Simulation summary

- baddeleyite-type hafnium dioxide, pair made of an In-on-Hf substitution and a Lu-on-Hf substitution: DFT-HSE06 pair binding energy ((In_Hf–Lu_Hf)′′ formed from In_Hf′ + Lu_Hf′, positive means attraction) -0.16 eV